Simulation summary

When the etch step (*O)SiF3 + HF(g) + H2O(g) → *OH + H2O(g) + SiF4(g) (HF breaking the last Si-O back bond, with H2O as the proton's relay; once the site has reacted with 2 HF) on α-quartz SiO2 (10-10) slab, vicinal silanol coverage 7.6 nm⁻² (simulation cell of 1.31 nm²) is calculated with HSE06-D3(BJ)//r2SCAN+rVV10 (remark: r2SCAN+rVV10 missed its lab check on barriers; a higher saddle may lie on the way; a lower path may exist; the saddle covers only a later part of the step; the saddle covers only part of the step), the reverse barrier (from the adsorbed products) is 0.94 eV.
When the etch step Cl2(g) → Cl (on a further Ge) + Cl (on a further Ge), with the surface's Ge-Ge and Ge-Ge parted, and Ge-F formed (the first reaction of Cl2 near the Ge-Ge back bond of (*Ge)GeF3; once the site has reacted with 2 F2) on Ge(111), with one F on each top Ge atom (1.25 nm² cell) is calculated with r2SCAN+rVV10 (remark: this method missed its lab check on barriers; a ligand bridges two atoms, which the equation doesn't show; an adsorbed atom starts beneath the surface; another bond may react more easily), the reverse barrier is 1.87 eV.